Computed values

Br₆Cs₂Pt, (110)-cut slab, thickness of about 8 Å, with substitution of the outermost Br by H
functional: r2SCAN+rVV10
ionization potential (IP): 5.70 eV

N₂TiV (space group P4/mmm), (110) slab, film 4.1 angstroms in thickness
functional: GGA-PBEsol
surface formation energy: 1.33 J/m2

1T-HfS2 (space group P-3m1), sheet, 5 layers
functional: PBE0@PBE
conduction band minimum below the vacuum level: 4.56 eV

SiTi (space group Cmmm), (010) slab, film 4.1 angstroms in thickness
functional: GGA-PBE
remark: doubtful: it includes the strain energy of another functional's geometry
surface formation energy: 1.00 J/m2

ordered Zn₀.₇₅Cd₀.₂₅Se₀.₅S₀.₂₅Te₀.₂₅ (space group Pmm2)
functional: PET-MAD-S 1.6 (machine-learned potential)
enthalpy of formation: -0.79 eV atom⁻¹

GaIn₅N₆ (space group P31m)
functional: HSE
calculated max. energy gap near E_F: 0.989 eV
calculated energy gap between occupied and unoccupied states: 0.989 eV

Cl₃Fe, isolated sheet
functional: CHGNet 0.3.0 (machine-learned potential)
remark: not the ground state
mean 2D Young's modulus: 14.65 N/m

ordered HgSe₀.₂₅Te₀.₂₅S₀.₅ (space group Pmm2)
functional: GGA-PBEsol
max. Γ phonon freq. (computed cell): 255.7 1/cm
ΔE_mix vs. Pmm2 Hg₄SeTe₃ and Pmm2 Hg₄SeS₃: 15.09 meV per atom

ordered Mg₀.₂₅Zn₀.₇₅O (space group P3m1)
functional: GGA-PBEsol
cell parameter a: 3.251 Å
cell length c: 10.36 Å
calculated density: 4.979 g/cm^3
mean nearest-neighbour distance: 1.973 Å
mean Mg–neighbor distance (4 nearest neighbors): 1.968 Å

HfTiO4 (space group C2)
functional: GGA-PBEsol
cell parameter a: 5.499 Å
cell length b: 5.506 Å
cell length c: 5.679 Å
calculated density: 6.377 g/cm^3
mean nearest-neighbour distance: 1.938 Å
mean Hf–neighbor distance (6 nearest neighbors): 2.055 Å
expt.: HfTiO4 (Pbcn): density = 7.21 g/cm³

As₂Ga₇P₂Sb₃ (space group P1)
functional: GGA-PBEsol
calculated energy gap: 0.16 eV

WMoS3Se (space group P3m1)
functional: HSE
calculated max. energy gap near E_F: 1.337 eV
calculated energy gap between occupied and unoccupied states: 1.337 eV

NbSe2 (space group P63/mmc), sheet, 2 layers
functional: PBE+D3(BJ)
density of states within about 0.2 eV of the Fermi energy: 0.749 states/eV per atom

AlAsGaN (space group P3m1), C on the As site, C doping level: 11.1%
functional: GGA-PBEsol
density of states within about 0.4 eV of the Fermi energy: 0.133 states/eV per atom

Ge₂Mg₆Si (space group Immm)
functional: PET-OMAD-S (machine-learned potential)
enthalpy of formation: -0.25 eV atom⁻¹

ordered LiBr₀.₂₅Cl₀.₇₅ (space group Pm-3m)
functional: r²SCAN
total (electronic + ionic) dielectric constant: 18.1

AlRuSc₂ (space group P4/mmm)
functional: PET-OMat-S (machine-learned potential)
remark: doubtful: the cell and its end members may not have kept one structure
ΔE_mix vs. Pm-3m ScRu and Pm-3m ScAl: -38.13 meV per atom

Nb2Si3C5 (space group R3m)
functional: GGA-PBEsol
cell parameter a: 3.173 Å
cell length c: 40.63 Å

GeSiO4 (space group P21)
functional: GGA-PBE
enthalpy of formation: -2.18 eV atom⁻¹

ordered Mg₀.₅Zn₀.₅Al₂O₄ (space group F-43m)
functional: DFT-LDA
remark: doubtful: it includes the strain energy of another functional's geometry
ΔE_mix vs. Fd-3m ZnAl₂O₄ and Fd-3m MgAl₂O₄: -4.246 meV per atom

ordered KTa₀.₅Nb₀.₅O₃ (space group Fm-3m), neutral interstitial K, supercell of 30 atoms
functional: GGA-PBE
greatest distance moved by any host atom: 0.464 Å

GaAl4N5 (space group R3m)
functional: GGA-PBE
G_Hill: 116.4 GPa
Young's modulus (Voigt–Reuss–Hill average): 289.9 GPa
elastic tensor component C11: 382.9 GPa
elastic tensor component C12: 110.4 GPa

wurtzite AlN, (11-20) slab, film 9.4 angstroms in thickness
functional: HSE03
ionization potential (IP): 6.52 eV
expt.: AlN (P63mc): ionisation energy = 9.5 eV (air-exposed epitaxial film, unchanged after sputter and anneal, synchrotron ARUPS)

Bi₂O₂Se (space group I4/mmm), (101) slab, film 11.2 angstroms in thickness
functional: GGA-PBEsol
calculated energy gap: 1.25 eV